HfPd2Au (P4/mmm), (110) surface, 4.8 Å film
functional: TM
remark: doubtful: it includes the strain energy of another functional's geometry
surface formation energy: 1.7 J m⁻²

(112̄0) trigonal Li₂TiN₂ surface (P3̄m1), film 4.6 angstroms in thickness
functional: PET-OMat-S (machine-learned potential)
surface formation energy: 1.9 J m⁻²